{"compound": "Ca₃AlP₃", "space_group": "P2₁/c", "method": "r²SCAN", "electron density of states mass [m_e]": 0.97, "effective density of conduction states at 300 K [per cm³]": 2.4e+19, "distance to the next conduction band [eV]": 0.00, "hole mass [m_e]": 0.76, "hole density of states mass [m_e]": 0.89, "effective density of valence states at 300 K [per cm³]": 2.1e+19}